First-principles data

Calculations on the gas-phase silylation WO2Cl2 + Si2H6 → WO2(SiH3)Cl + SiH3Cl with ωB97X-D3(BJ) yield a reacting W-Cl bond length in reactant 1 of 2.25 Å, a first-reactant Mayer bond order for the W–Cl bond that undergoes reaction of 1.09, a Hirshfeld partial charge on the W atom of the first reactant of 0.78 e, a bond length r(Si–Si) for the reacting bond of reactant 2 of 2.33 Å, a Mayer bond index of the reacting Si–Si bond of the second reactant of 0.95 and a Hirshfeld charge of the reacting Si atom in the second reactant of 0.2 e.
Calculations on the product complex of the gas-phase reaction WCl5 + Si(OCH3)(OSiH3)3 → W(OSi(OSiH3)3)Cl4 + CH3Cl (doublet; second reactant: a molecular model of a methoxy group; surface modeled: silica) with ωB97X-D3(BJ) yield a W–Cl distance (bond broken in the reaction) of 2.67 Å, a MBO(W–Cl) for the bond broken during the reaction of 0.37, a C–O distance (bond broken in the reaction) of 3.08 Å, a MBO(C–O) for the bond broken during the reaction of 0.00, a r(W–O) for the bond made in the reaction of 1.83 Å and a tungsten-oxygen bond order from Mayer analysis for the bond that the reaction forms of 1.17.
With ωB97X-D3(BJ), we obtain for the exit-channel complex of the gas-phase WOCl₄ + Al(C₂H₅)₃ → WO(C₂H₅)Cl₃ + Al(C₂H₅)₂Cl ligand exchange (singlet spin state) a W–Cl distance (bond broken in the reaction) of 2.66 Å, a MBO(W–Cl) for the bond broken during the reaction of 0.45, an Al–C distance (bond broken in the reaction) of 3.51 Å, a MBO(Al–C) for the bond broken during the reaction of 0.00, a r(W–C) for the bond made in the reaction of 2.12 Å and a tungsten-carbon bond order from Mayer analysis for the bond that the reaction forms of 1.09.
Calculations on the reactant complex of the gas-phase ligand exchange WOCl4 + AlH3 → WH(O)Cl3 + AlH2Cl (singlet) with ωB97X-D3(BJ) yield a W–Cl distance (bond broken in the reaction) of 2.28 Å, a MBO(W–Cl) for the bond broken during the reaction of 1.18, an Al–H distance (bond broken in the reaction) of 1.79 Å, a MBO(Al–H) for the bond broken during the reaction of 0.33, a r(W–H) for the bond made in the reaction of 1.85 Å and a tungsten-hydrogen bond order from Mayer analysis for the bond that the reaction forms of 0.57.
With ωB97X-D3(BJ), we obtain for the exit-channel complex of the gas-phase WCl₅ + Si(NH₂)₄ → W(NH₂)Cl₄ + SiCl(NH₂)₃ reaction (doublet; second reactant: a molecular model of an amino group; surface modeled: silicon nitride) a W–Cl distance (bond broken in the reaction) of 4.15 Å, a MBO(W–Cl) for the bond broken during the reaction of 0.00, a Si–N distance (bond broken in the reaction) of 3.36 Å, a MBO(Si–N) for the bond broken during the reaction of 0.03, a r(W–N) for the bond made in the reaction of 1.92 Å and a tungsten-nitrogen bond order from Mayer analysis for the bond that the reaction forms of 1.37.
With ωB97X-D3(BJ), we obtain for the ligand redistribution WCl₅(g) + AlH₃(g) → WHCl₄(g) + AlH₂Cl(g) a reacting W-Cl bond length in reactant 1 of 2.30 Å, a first-reactant Mayer bond order for the W–Cl bond that undergoes reaction of 1.10, a Hirshfeld partial charge on the W atom of the first reactant of 0.51 e, a d(Al–H) of the reacting bond in the second reactant of 1.59 Å, a second-reactant Mayer bond order for the Al–H bond that undergoes reaction of 0.95 and a q(Al) (Hirshfeld, second reactant) of 0.49 e.
With ωB97X-D3(BJ), we obtain for the transition state of the gas-phase ligand exchange WCl6 + SiH2I2 → WCl5I + SiH2ClI (singlet path) a r(W–Cl) for the bond being broken of 2.66 Å, a Mayer bond order of the breaking W–Cl bond of 0.50, a r(Si–I) for the bond being broken of 2.71 Å, a Mayer bond order of the breaking Si–I bond of 0.61, a bond-forming W···I distance of 2.82 Å and a Mayer bond order of the forming W-I bond of 0.78.
Calculations on the reactant complex of the gas-phase abstraction WCl6 + SiCl3 → WCl5 + SiCl4 (doublet) with ωB97X-D3(BJ) yield a W–Cl distance (bond broken in the reaction) of 2.27 Å, a MBO(W–Cl) for the bond broken during the reaction of 1.15, a r(Si–Cl) for the bond made in the reaction of 3.82 Å and a silicon-chlorine bond order from Mayer analysis for the bond that the reaction forms of 0.00.